First-principles data

Task: estimate the r2SCAN+rVV10 on rescaled r2SCAN geometries result for Ar_i diffusion in Ta (Im-3m, no. 229) (remark: not checked against measurements).
Answer: migration energy for three-dimensional diffusion excluding zero-point energy 0.67 eV and Em for 3D diffusion (incl. r2SCAN ZPE) 0.66 eV

Q: What does ωB97M-V//ωB97X-D3(BJ) give for the gas-phase dissociative ionization e⁻ + Co(CO)2(NO)(PMe3) → Co(CO)2(PMe3) + NO⁺ + 2 e⁻ (remark: not checked against measurements; far from the other functionals; spin-contaminated)?
A: The minimum energy thermochemically required for the reaction at 0 K is 11.16 eV.

Task: estimate the DFT-PBEsol result for the band of the Si-H stretch of SiH bonded to three Si (2 modes per cell) at the reacting site after the step Br* + H* → HBr(g) (at two bonded surface atoms (Ge-Br and Ge-H)) on otherwise H-covered Si(110) (1.3 nm² cell) (remark: not checked against measurements; the product may have lower forms).
Answer: IR band intensity per simulation cell (electric field along the surface normal) 18 km/mol

Task: estimate the transition-state theory on RPBE//r2SCAN+rVV10 result for the etch step (*Ge)3GeH + MeOH(g) → (*Ge)3Ge(OCH3) + H2(g) (MeOH replacing H) on Ge(111), with one H on each top Ge atom (1.25 nm² cell) (remark: r2SCAN+rVV10 missed its lab check on barriers).
Answer: decadic logarithm of the barrier-crossing frequency per vacant site in s⁻¹ from the gas at 1 Torr and 25 °C -29.3, decadic logarithm of the barrier-crossing frequency per vacant site in s⁻¹ from the gas at 1 Torr and 250 °C -15.9 and decadic logarithm of the barrier-crossing frequency per vacant site in s⁻¹ from the gas at 1 Torr and 600 °C -8.6